First-principles data

Q: What does r2SCAN+U give for CaYNiF7 (space group Pca21, no. 29)?
A: The energy of formation is -3.7 eV per atom.

Q: What does r2SCAN+rVV10 give for MgAl2Se4 (space group P2, no. 3)?
A: The net moment is 0.0 μB per atom.

Task: estimate the r2SCAN meta-GGA result for Cd4Zn9Mn2Ge3S18 (space group P3m1).
Answer: largest atomic moment 4.13 μB, magnetisation 0.00 T and lead of parallel spins over the best other order -115 meV per magnetic atom

Task: estimate the r2SCAN+DMFT at 600 K with a fixed double counting result for Co4Ni4Pd (space group Cmcm).
Answer: magnetic ions' share of the states at the poorer edge of the gap by DMFT, taken as 0 if there is no gap or a wide band sets it 0.00 %